DFT results

Task: estimate the r2SCAN+rVV10 result for a free-standing (111) slab of monoclinic (P21/c) HfO2 with 5 cation layers (with 2 H2O taken up on each face per 49 Å² cell) (remark: not checked against measurements; sensitive to the arrangement of H; the k-mesh can miss a band edge).
Answer: EA (bulk band edge, mean of both faces) 2.31 eV

Q: What does HSE06 on r2SCAN+rVV10 geometries give for a free-standing (001) slab of monoclinic (P21/c) ZrO2 with 6 cation layers (with 1 H2O taken up on each face per 27 Å² cell) (remark: not checked against measurements; sensitive to the arrangement of H; the k-mesh can miss a band edge)?
A: The EA (bulk band edge, mean of both faces) is 2.58 eV.

Q: What does r2SCAN+rVV10 give for a free-standing (101) film of 4 cation layers cut from anatase (I41/amd) TiO2 (2×1 cell, with 1 H2O taken up on each face per 39 Å² cell) (remark: not checked against measurements; sensitive to the arrangement of H; the k-mesh can miss a band edge)?
A: The EA (bulk band edge, mean of both faces) is 4.65 eV.

Q: What does HSE06 on r2SCAN+rVV10 geometries give for an isolated slab with 6 metal-atom layers built from bulk ferroelectric Pca21 Hf0.5Zr0.5O2 in the (110) orientation (polar axis c, Hf and Zr in alternate planes, bare) (remark: not checked against measurements; the k-mesh can miss a band edge)?
A: The EA (bulk band edge, mean of both faces) is 1.12 eV.